hexagonal MoWO₄ (P6̄m2, #187), (0001)-plane biaxial strain: -3%
functional: optB88-vdW
electron effective mass: 0.70 electron masses

ilmenite NaSbO3 (R-3), +1% biaxial strain in the (0001) plane
functional: r2SCAN meta-GGA
electron effective mass: 0.40 electron masses

wadsleyite (dimagnesium silicate), +1% uniaxial deformation along [001], cell otherwise fixed
functional: DFT (PBEsol)
electron effective mass: 0.39 electron masses

orthorhombic MoW₃O₁₂ (Pmm2, #25), (001)-plane biaxial strain: -3%
functional: DFT (PBEsol)
remark: doubtful: the gap is so narrow that the bands may be inverted
electron effective mass: 0.23 electron masses

trigonal Al₂LuLaO₆ (P3̄m1, #164), (112̄0)-plane biaxial strain: +2.25%
functional: r2SCAN meta-GGA
electron effective mass: 0.40 electron masses

orthorhombic ZnSrF₄ (Cmc2₁, #36)
functional: DFT (PBEsol)
electron effective mass: 0.53 electron masses

rhombohedral chromium sesquioxide (Cr₂O₃) (R3̄c, #167)
functional: BLYP
remark: doubtful
electron effective mass: 3.52 electron masses

Hf8O13 (R-3)
functional: DFT-LDA
remark: doubtful
electron effective mass: 0.71 electron masses

tetragonal Zr₂CaBaO₆ (P4/mmm, #123), in the SrCaZr₂O₆ lattice
functional: LAK
electron effective mass: 0.54 electron masses

rhombohedral B₆N₅P (R3, #146), (0001)-plane biaxial strain: -2.4%
functional: GFN1-xTB (tight binding)
remark: doubtful
electron effective mass: 1.00 electron masses

HfSn3S8 (R-3m), -0.5% uniaxial strain along [1-100]
functional: DFT (PBE)
electron effective mass: 0.45 electron masses

trigonal ZnMg₂O₃ (P3̄m1, #164), +1.6% uniaxial deformation along [0001], cell otherwise fixed
functional: DFT (PBEsol)
electron effective mass: 0.30 electron masses